Relaxed structures from a DFT study of the gas-phase ligand exchange Co(CH2CHCH2)(CO)3 + TiCl4 → CoCl(CO)3 + Ti(CH2CHCH2)Cl3

They can include metastable forms and fragments. Learned potentials proposed many of the starting structures.

A free molecule (3 C, 3 Cl, 5 H and 1 Ti atoms, singlet), relaxed in ωB97X-D3(BJ):
12
pbc="F F F"
Ti 0.642 -0.609 -0.779
C -1.456 -0.23 0.377
H -2.402 -0.219 -0.168
H -1.261 -1.097 1.016
C -0.662 0.889 0.444
H -0.965 1.774 -0.13
C 0.699 0.796 0.845
H 1.351 1.668 0.798
H 0.964 0.053 1.614
Cl 2.766 -0.147 -1.173
Cl 0.651 -2.708 -0.143
Cl -0.328 -0.17 -2.702

An intermediate (6 C, 4 Cl, 1 Co, 5 H, 3 O and 1 Ti atoms, singlet), relaxed in ωB97X-D3(BJ):
20
pbc="F F F"
Co 0.421 -0.553 1.168
C -1.564 0.88 -1.525
H -2.124 1.561 -0.88
H -1.451 1.155 -2.577
C -1.23 -0.375 -1.111
H -0.757 -1.03 -1.853
C -1.38 -0.932 0.235
H -1.568 -2.014 0.205
H -2.152 -0.421 0.825
C 1.214 -1.584 -0.041
O 1.684 -2.374 -0.717
C -0.382 -1.341 2.601
O -0.908 -1.909 3.432
C 1.986 -0.174 2.047
O 2.933 0.027 2.635
Ti 0.839 1.561 -0.947
Cl 2.868 1.899 -0.189
Cl -0.152 1.734 1.143
Cl 1.424 0.381 -2.723
Cl 0.3 3.51 -1.728

An intermediate (6 C, 4 Cl, 1 Co, 5 H, 3 O and 1 Ti atoms, singlet), relaxed in ωB97X-V:
20
pbc="F F F"
Co 0.421 -0.516 1.134
C -1.582 0.882 -1.543
H -2.143 1.563 -0.895
H -1.473 1.158 -2.596
C -1.228 -0.365 -1.125
H -0.758 -1.023 -1.869
C -1.361 -0.914 0.23
H -1.554 -1.997 0.204
H -2.14 -0.406 0.818
C 1.19 -1.614 -0.029
O 1.639 -2.433 -0.684
C -0.362 -1.324 2.577
O -0.884 -1.895 3.409
C 1.999 -0.152 2.013
O 2.944 0.019 2.613
Ti 0.853 1.525 -0.906
Cl 2.877 1.942 -0.154
Cl -0.181 1.711 1.18
Cl 1.469 0.361 -2.69
Cl 0.274 3.477 -1.688
